First-principles data

ωB97X-D3(BJ) predicts that the pre-reaction complex of the gas-phase protolysis WBr₅ + HCOOH → W(HCOO)Br₄ + HBr (doublet state) has a H-Br distance (bond that the reaction forms) of 2.15 Å and a H-Br Mayer bond order (bond that the reaction forms) of 0.16.